Sc4Pd4SnPb (P4/m) by MS0 -> heat of formation -0.94 eV per atom
Ta3SiGe4 (P-43m) by vdW-DF -> cell volume per atom 25.8 A^3/atom
PdCu2Se4 (Imma), neutral Se antisite on the Pd site, 28-site supercell by HLE17 -> density of states within about 0.4 eV of the Fermi energy 0.678 states/eV per atom
GaAlP2 (P21/m) by GAM (remark: doubtful: it includes the strain energy of another functional's geometry) -> heat of formation 0.01 eV per atom
pyrite-type palladium dinitride, Ir atom occupying a Pd lattice site, 1 of 16 replaced by DFT-PBEsol (remark: doubtful) -> substitution energy E_sub -0.27 eV
Nb6Mo5Al (C2/m), neutral Nb monovacancy (next to 1 Al, 7 Mo and 6 Nb), pure-element reservoirs, 24-atom supercell by DFT-PBEsol -> defect formation energy 4.23 eV
La2In3Al (Fmmm), Zr substituting for La (14-fold site), 1 in 12 by DFT-HSE06 -> substitution energy E_sub 1.63 eV
ZrTi6Sb6 (P6/mmm), Mg atom occupying a Ti lattice site, 1 of 12 replaced by r2SCAN+SOC (remark: doubtful: it includes the strain energy of another functional's geometry) -> substitution energy E_sub 1.28 eV
SrLa2 (I4/mmm) by DFT-r2SCAN -> a-axis length 3.851 Å, lattice parameter c 17.21 Å, D_calc 4.756 g cm⁻³, average nearest-neighbour interatomic distance 3.713 Å, separation of the closest pair of atoms 3.644 Å
PtSeTe (P21/m), (010) face, 7.8 Å slab by DFT-HSE06 (remark: doubtful: it includes the strain energy of another functional's geometry) -> surface formation energy 0.91 J m⁻²
tolbachite (cupric chloride), two-dimensional (2D) nanosheet, 1-layer slab by rev-vdW-DF2 -> cleavage energy Ecl 0.21 J m⁻²
Mo3Se2S2Te2 (Cm) by r2SCAN+rVV10 -> heat of formation -0.68 eV per atom
Cd12Zn4S4AsSe11 (P3m1) by DFT-HSE06 (remark: doubtful: the k-mesh, or the interpolation on it, may be too coarse) -> maximum atom-resolved spin moment 0.000 μ_B
Pb3Zr2SnO9 (Cm) by LAK -> me* 0.38 m0
TiNbAl6 (P4/mmm) by SCAN -> density of states within about 0.4 eV of the Fermi energy 0.527 states/eV per atom
Hf3Ta2NbC6 (P3m1), vanadium atom occupying a Ta lattice site (site 1 of 2), 1 of 6 replaced by DFT-r2SCAN -> density of states within about 0.4 eV of the Fermi energy 0.251 states/eV per atom
Hf2Sn (I4/mmm), (001) surface, 4.8 Å film by mBEEF -> surface formation energy 2.40 J m⁻²
Sc2CS (P63/mmc) by DFT-r2SCAN -> density of states within about 0.4 eV of the Fermi energy 0.049 states/eV per atom
Tl2RuCl2Br4 (C2/m), (110) surface, 22.6 Å film by PBEsol+DMFT -> computed energy gap 0.00 eV
Sr2PdAg (Fm-3m) by DFT-PBEsol -> density of states within about 0.2 eV of the Fermi energy 0.501 states/eV per atom, ⟨vF⟩ 6.341 10⁵ m/s, modulus of rigidity (Hill average) 18.57 GPa, VRH-averaged elastic modulus E 48.39 GPa, c11 65.37 GPa, c12 28.61 GPa
Zr6BiSb (Pm-3), neutral Sb vacancy, 32-atom cell, from the pure elements by MACE-MPA-0 (machine-learned potential) -> defect formation energy 4.07 eV
Zn4Hf3SnO12 (P-1) by DFT-PBEsol -> me* 0.30 m0
Ru2B3 (P63/mmc), Y atom occupying a Ru lattice site, 25% Y-doped by DFT-PBEsol -> density of states within about 0.4 eV of the Fermi energy 0.268 states/eV per atom
TaCr3Al2C2 (P3m1), neutral C vacancy (next to 3 Cr and 3 Ta), 32-atom cell by DFT-r2SCAN -> mean outward relaxation of the nearest neighbours around the defect -0.090 Å, largest displacement of a host atom 0.163 Å
LiSr2Fe2N3 (C2/c) by SOGGA -> density of states within about 0.4 eV of the Fermi energy 0.440 states/eV per atom, maximum atom-resolved spin moment 1.778 μ_B
LiScRu2O6 (Pmc21) by DFT-r2SCAN -> heat of formation -1.96 eV per atom
In5GaSe3S3 (Cm) by MACE-MPA-0+D3(BJ) (machine-learned potential) -> lowest optical-branch frequency at the BZ center (negative for an imaginary mode) 48.55 cm⁻¹
MgY2Ni (P4/mmm), neutral Mg antisite on the Ni site, pure-element reservoirs, 32-atom supercell by DFT-r2SCAN -> defect formation energy 0.84 eV
SrSbS2I (P21/m), (010) face, 10.5 Å slab by HISS -> ionisation energy 6.01 eV
MgLuAlO4 (R3m), (11-20) surface, 6.7 Å film by DFT-PBEsol -> ionisation energy 5.57 eV
zinc orthosilicate-V, S atom occupying an O lattice site (site 1 of 4), 1 of 16 replaced by DFT (LDA) -> computed width of the largest electronic gap close to EF 1.765 eV, computed E_gap (HOMO-LUMO) 1.765 eV [experiment: undoped Zn2SiO4 (willemite, R-3): band gap 5.4 eV]
Ru5Co (R32), (10-10) surface, 8.0 Å film by PET-OMat-S (machine-learned potential) -> surface formation energy 3.09 J m⁻²